Simulation summary

Compound; System; Functional; Remark; ¹¹⁵In C_Q [MHz]; Quadrupolar asymmetry parameter ηQ
underdense amorphous InGaZnO4 of density 5.53 g/cm³; In atom (bonded to 5 O at 2.06 to 2.32 Å), non-defective cell, melt-quench realization 5; DFT-r2SCAN; "such values missed their lab check, which had only other elements; a learned potential made the glass"; 235; 0.88